CsAgAu2Se2 (#12) was studied in LAK, where its average electron effective mass equals 0.41 m_0. Sr2Pd2TeSeO12 (C2) was studied in DFT (PBEsol), where its E_form equals -1.4 eV atom⁻¹.